Calculations on an As DB with one Al, one Ga and one In back bond near the Al2O3/As-terminated In0.5Ga0.5As(001) interface (1.1 Å into the In0.5Ga0.5As from interface 1, the upper As-terminated (001) face of In0.5Ga0.5As against Al2O3, total charge 0, reaction: As-H + H2O → As-OH + H2) with HISS (remark: one path at one site in one model; an end point may not be fully relaxed; may include a change elsewhere in the stack; not checked against measurements) yield an E_IS − [E(neutral passivated site) + E(H2O, gas)] of 0.16 eV.